Simulation summary

| compound | case | functional | remark | contact hyperfine coupling to the Zn-67 nucleus [MHz] | principal value of A(⁶⁷Zn) with the smallest magnitude [MHz] | zinc-67 principal hyperfine parameter A of intermediate magnitude [MHz] | ⁶⁷Zn hyperfine coupling A_zz (largest-magnitude principal value) [MHz] |
|---|---|---|---|---|---|---|---|
| low-density amorphous InGaZnO4 (5.53 g/cm³) | Zn atom (neighbours O at 1.94 and 1.97 Å; H at 1.64 Å; nearest metal Zn at 2.45 Å; 1.45 Å from the defect) at an O vacancy holding one H (charge 0; as H on metal; the missing O was bonded to 1 In and 2 Zn; nearest metals Zn at 1.5 Å, Zn at 2.2 Å, In at 2.3 Å, Ga at 3.0 Å and Zn at 3.4 Å) | HSE06 on r2SCAN geometries | not checked against measurements; a learned potential made the glass; it may ionize in a larger cell; the isotropic part lacks core polarization; this form is never the stable one in HSE06 | 160 | 146 | 150 | 183 |